Stillinger-Weber (force field) run on trigonal CdHgSSe [P3m1, No. 156], [112̄0] axis strained uniaxially by -0.75% finished: E_strain = 0.383 meV per atom, longitudinal stress in uniaxial tension (+) or compression (−) = -0.576 GPa
PBEsol run on trigonal PbCaSb₄O₁₂ [P3̄1m, No. 162], [11̄00] axis strained uniaxially by +2% finished: E_strain = 2.717 meV per atom, longitudinal stress in uniaxial tension (+) or compression (−) = 3.304 GPa
PET-OMat-S (machine-learned potential) run on MgScGaO4 [R3m], +3% uniaxial strain along [0001] finished: E_strain = 5.265 meV per atom, longitudinal stress in uniaxial tension (+) or compression (−) = 4.788 GPa
MACE-MPA-0 (machine-learned potential) run on trigonal Au₂CuGe₃ [P3̄m1, No. 164], (0001) plane strained biaxially by +1.5%, remaining dimensions unchanged finished: E_strain = 4.608 meV per atom, average of the two in-plane principal stresses (tension taken as positive) = 2.506 GPa
MEAM (force field) run on trigonal PdNi [P3̄m1, No. 164], (0001) plane strained biaxially by -3% finished: E_strain = 31.85 meV per atom, average of the two in-plane principal stresses (tension taken as positive) = -14.18 GPa
PBE run on trigonal Li₂F [P3̄m1, No. 164], [112̄0] axis strained uniaxially by +0.8% finished: E_strain = 0.162 meV per atom, longitudinal stress in uniaxial tension (+) or compression (−) = 0.514 GPa
MACE-MPA-0 (machine-learned potential) run on PdPb4 [Ccce], -0.5% uniaxial strain along [010] finished: E_strain = 0.076 meV per atom, longitudinal stress in uniaxial tension (+) or compression (−) = -0.168 GPa
PET-OMat-S (machine-learned potential) run on trigonal ordered Sn₀.₂₅Ge₀.₇₅ [P3̄m1, No. 164], (0001) plane strained biaxially by -1.6% finished: E_strain = 5.235 meV per atom, average of the two in-plane principal stresses (tension taken as positive) = -1.980 GPa
EAM (force field) run on 4H-Cu [P63/mmc], +1.5% uniaxial strain along [11-20] finished: E_strain = 0.967 meV per atom, longitudinal stress in uniaxial tension (+) or compression (−) = 1.726 GPa
LDA run on ordered SnS₁.₂₅Se₀.₇₅, atomically thin sheet, uniaxial strain of -0.5% in the sheet plane, transverse to the shortest primitive vector finished: E_strain = 0.274 meV per atom, uniaxial stress (tension positive) = -0.349 N/m
PBEsol run on orthorhombic HfPtSi [Pnma, No. 62], (001) plane strained biaxially by +1% finished: E_strain = 3.562 meV per atom, average of the two in-plane principal stresses (tension taken as positive) = 3.558 GPa
MACE-MPA-0 (machine-learned potential) run on monoclinic Hf₄AuCu [C2/m, No. 12], (001) plane strained biaxially by -3% finished: E_strain = 25.03 meV per atom, average of the two in-plane principal stresses (tension taken as positive) = -6.787 GPa
PBE run on trigonal Y₂InN₃ [P3̄m1, No. 164], [0001] axis strained uniaxially by -1% finished: E_strain = 1.295 meV per atom, longitudinal stress in uniaxial tension (+) or compression (−) = -2.747 GPa
PBEsol run on monoclinic WGeSi₂O₈ [C2/m, No. 12], [010] axis strained uniaxially by -0.5% finished: E_strain = 0.338 meV per atom, longitudinal stress in uniaxial tension (+) or compression (−) = -2.012 GPa
PBEsol run on trigonal BaCaSb₄O₁₂ [P3̄1m, No. 162], (0001) plane strained biaxially by +1.6%, remaining dimensions unchanged finished: E_strain = 6.999 meV per atom, average of the two in-plane principal stresses (tension taken as positive) = 4.972 GPa
CHGNet 0.3.0 (machine-learned potential) run on rhombohedral LaNd₃Zr₄O₁₄ [R3̄m, No. 166], (112̄0) plane strained biaxially by -1.5% finished: E_strain = 5.509 meV per atom, average of the two in-plane principal stresses (tension taken as positive) = -4.113 GPa